First-principles data

With PBEsol, we obtain for a gallium dopant on a silicon site (Ga_Si) (site 2 of 2) in α-silicon nitride (1-in-12 replacement) (remark: doubtful: the moment doesn't fit the electron count, so bands are partly filled on this k-mesh) a cell spin magnetic moment of 0.500 μ_B and a largest local magnetic moment (spin contribution) of 0.080 μ_B.

With LDA, we obtain for Sn substituting for Sb in Ga4PAs2Sb (I-4) (1 in 4) (remark: doubtful) a cell spin magnetic moment of 0.000 μ_B and a largest local magnetic moment (spin contribution) of 0.000 μ_B.

With PBEsol, we obtain for a neutral germanium-on-indium antisite defect (Ge_In) (site 2 of 3) in trigonal GeIn₃SbSe₇ (P3m1) (36-atom supercell) (remark: doubtful) a cell spin magnetic moment of 0.225 μ_B and a largest local magnetic moment (spin contribution) of 0.023 μ_B.

Calculations on a silicon dopant on a phosphorus site (Si_P) in high-temperature tetragonal niobium oxyphosphate (1-in-4 replacement) with WC (remark: doubtful) yield a cell spin magnetic moment of 0.002 μ_B and a largest local magnetic moment (spin contribution) of 0.000 μ_B.